BiSb₃SeTe₅ (010) [Cm] (6.4 Å film) was studied in r2SCAN+D3(BJ) (remark: doubtful: it includes the strain energy of another functional's geometry), where its surface energy equals 0.49 J/m².
Within TPSS, the (11-20) surface of Mg2PCl [P3m1] (7.9 Å film) (remark: doubtful: it includes the strain energy of another functional's geometry) is found to have a surface energy of 0.59 J/m².
Within PBE+D3(BJ), InGaPSb (112̄0) [R3m] (6.3 Å film) (remark: doubtful: it includes the strain energy of another functional's geometry) is found to have a surface energy of 0.52 J/m².
Within DFT-PBEsol, vacancy-ordered double perovskite Cs₂TeI₆ (111) (6.7 Å film) is found to have a surface energy of 0.06 J/m².
LaY (112̄0) [R3m] (7.4 Å film) was studied in DFT-PBE, where its surface energy equals 0.90 J/m².
TiV₃Al₂C₂ (112̄0) [P3m1] (5.8 Å film) was studied in DFT-PBEsol, where its surface energy equals 3.00 J/m².
Within DFT (r2SCAN), HfSiSe (100) [P4/nmm] (5.4 Å film) is found to have a surface energy of 1.80 J/m².
cuprite Cu₂O (111) (7.2 Å film) was studied in PBE+D3(BJ)+U (remark: doubtful: it includes the strain energy of another functional's geometry), where its surface energy equals 1.13 J/m².
The (110) surface of Sc2InN3 [I4/mmm] (6.7 Å film) was studied in vdW-DF-cx (remark: doubtful: it includes the strain energy of another functional's geometry), where its surface energy equals 1.27 J/m².
The (0001) surface of alpha-quartz GeO2 [P3121] (5.7 Å film) was studied in DFT-PBEsol, where its surface energy equals 1.73 J/m².
The (111) surface of vacancy-ordered double perovskite Cs2SnBr6 [Fm-3m] (6.2 Å film) was studied in vdW-DF-cx (remark: doubtful: it includes the strain energy of another functional's geometry), where its surface energy equals 0.20 J/m².
Within PET-OMat-S (machine-learned potential), the (100) surface of SrCuZnGe2 [I-4m2] (6.3 Å film) is found to have a surface energy of 0.82 J/m².
YVAs₄ (100) [Pmn2₁] (3.5 Å film) was studied in DFT (LDA), where its surface energy equals 1.04 J/m².
Na₂ThF₆ (101̄0) [P6̄2m] (15.6 Å film) was studied in DFT (r2SCAN), where its surface energy equals 0.33 J/m².
PtFe (101̄0) [R3̄m] (4.7 Å film) was studied in MEAM (force field), where its surface energy equals 2.53 J/m².
Within PBE+D3(BJ), Ga₂AlAs₃ (100) [Imm2] (6.0 Å film) (remark: doubtful: it includes the strain energy of another functional's geometry) is found to have a surface energy of 0.93 J/m².